[hybrid DFT (HSE06)] MgHg2S3 (Cc), -1.2% uniaxial strain along [010]: longest S bond length in the first coordination shell = 2.564 Å, average lateral strain = 0.414 %
[DFT (r2SCAN)] orthorhombic HgAgSI (Pmma), biaxial ε∥ = +1.6%, (001) plane: longest S bond length in the first coordination shell = 2.557 Å, strain perpendicular to the (001) plane = -2.291 %
[HSE06+D3] AsS2 (C2/m), -1% uniaxial strain along [010]: longest S bond length in the first coordination shell = 2.219 Å, average lateral strain = 0.186 %
[HSE06+D3] monoclinic S (C2/c), P = 6 GPa: longest S bond length in the first coordination shell = 2.049 Å, volumetric change = -28.19 %
[DFT (PBEsol)] FeRh2S4 (P-1): longest S bond length in the first coordination shell = 2.484 Å
[r2SCAN+D3(BJ)] monoclinic WSSe (Pm), +2.25% [001] uniaxial strain: longest S bond length in the first coordination shell = 2.419 Å
[hybrid DFT (HSE06)] monoclinic Bi₄SnS₇ (Cm), -3% [100] uniaxial strain: longest S bond length in the first coordination shell = 3.167 Å, average lateral strain = 0.901 %
[DFT (r2SCAN)] triclinic Cu₂C₃S₃ (P1̄): longest S bond length in the first coordination shell = 1.757 Å
[r2SCAN+D3(BJ)] orthorhombic W₃TaS₄Se₄ (Imm2), biaxial ε∥ = -0.8%, (010) plane: longest S bond length in the first coordination shell = 2.424 Å, strain perpendicular to the (010) plane = 0.263 %
[r2SCAN+D3(BJ)] monoclinic Sn₂VTiS₈ (P2/m), biaxial ε∥ = -1%, (001) plane: longest S bond length in the first coordination shell = 2.583 Å, strain perpendicular to the (001) plane = 0.385 %
[hybrid DFT (HSE06)] RbKH2S2O6 (P1), +3% uniaxial strain along [001]: longest S bond length in the first coordination shell = 1.625 Å, average lateral strain = -0.663 %
[DFT (r2SCAN)] triclinic Sn₄Ge₄SeSTe₆ (P1̄), biaxial ε∥ = +1.2%, (001) plane: longest S bond length in the first coordination shell = 3.179 Å, strain perpendicular to the (001) plane = -0.610 %